We ran TPSS on V2C (P-3m1) and found that its calculated band gap is 0.0 eV. As measured, VC0.5 (alloy, orthorhombic, Pbcn) has a band gap of 0 eV (a metal, no gap).